First-principles data

Compound & System & Theory & Remark & Mean length of the stretching bonds [Å] \\
\hline
α-cristobalite SiO2(101) with 4.9 single silanols per nm² & band of the antisymmetric C-H stretch of CH2 bonded to two C (one mode per cell) at the reacting site after the step O-H* + Ru(EtCp)(dmpd) → O-Ru(EtCp)* + Hdmpd (dmpd = 2,4-dimethylpentadienyl), 1.6 nm² cell & rev-vdW-DF2 & the product may have lower forms & 1.106 \\
otherwise H-passivated (110) surface of Si & band of the Si-Si stretch of SiH2 bonded to two Si (mixed with the Si-Si stretch of SiH3 bonded to Si; motion of the slab's own bonds; one mode per cell) at the reacting site after the step Si2H6(g) → Si2H5* + H* (at two bonded surface atoms (bare Si and bare Si)), slab model with a cell area of 1.3 nm² & GGA-PBEsol & the product may have lower forms & 2.358 \\